According to r2SCAN, the (120) GdNbO$_3$ surface [Pca2$_1$, No. 29] has a valence band maximum below the vacuum level of 2.90 eV.